DFT results

## Ag2PO3F [C2/c], interstitial Ag, in the growth that favours it most
r²SCAN with HSE06 band edges results
remark: further charges may be stable
formation energy with the Fermi level at midgap: 0.99 eV

## baddeleyite-type hafnium oxide, vacancy-Sc pair (v_O–Sc_Hf)
PBE0 results
pair binding energy (Sc_Hf[0] + v_O[2+] ⇌ (Sc_Hf–v_O)[2+], positive means attraction): 0.59 eV
pair binding energy (Sc_Hf[-] + v_O[2+] ⇌ (Sc_Hf–v_O)[+], positive means attraction): 0.91 eV
pair binding energy (Sc_Hf[-] + v_O[+] ⇌ (Sc_Hf–v_O)[0], positive means attraction): 0.50 eV
pair binding energy (Sc_Hf[-] + v_O[0] ⇌ (Sc_Hf–v_O)[-], positive means attraction): 0.00 eV
pair binding energy (Sc_Hf[-] + v_O[-] ⇌ (Sc_Hf–v_O)[2-], positive means attraction): -0.25 eV

## RhSbP [P2₁/c], missing Rh atom
r²SCAN with HSE06 band edges results
remark: further charges may be stable
0–0 transition energy for hole capture starting from charge state -1: 0.37 eV
structural relaxation energy after a defect of charge -1 captures a hole: 0.06 eV
peak photon energy emitted if hole capture by the -1 charge state is radiative: 0.31 eV
emission linewidth at 300 K for hole capture by the -1 charge state: 0.13 eV

## Dy₂OS₂ [Pnma], O on the S site, 4c lattice site at (0.4, 0.25, 0.01) in reduced coordinates
r²SCAN with HSE06 band edges results
300 K emission peak width (FWHM) for capture of a CBM electron by the +1 charge state: 0.50 eV

## cubic yttrium oxide [Ia3̄], vacancy-Ge pair (v_Y–Ge_Y)
DFT (r2SCAN) results
pair binding energy (Ge_Y[+] + v_Y[3-] ⇌ (Ge_Y–v_Y)[2-], positive means attraction): 1.26 eV

## double perovskite YSr₂SbO₆, Er substituting for Y, growth conditions most conducive to defect formation
r²SCAN with HSE06 band edges results
remark: further charges may be stable
formation energy with the Fermi level at midgap: 0.09 eV

## Ga₂Ag₂SeS₃ [C2], missing S atom, Wyckoff 4c, x = 0.25, y = 0.23, z = 0.29, in the chemical potential limit that most favors the defect
r²SCAN with HSE06 band edges results
formation energy with the Fermi level at midgap: 1.49 eV

## rhombohedral lanthanum aluminate, Co hopping between interstitial positions, charge state 0, unpaired electrons: 1
hybrid DFT (HSE06) results
ΔEm for 3D migration: 1.35 eV